Calculated properties

formula, space group, case, functional, substitution energy [eV]
W2RuNi, P4/mmm, "Cu_Ni defect, on 1 of 8 sublattice sites", MACE-MPA-0 (machine-learned potential), 0.85
HfPd6Al, P4/mmm, "Sc substituting for Hf, 1 in 4", r2SCAN+D3(BJ)-ATM, 0.14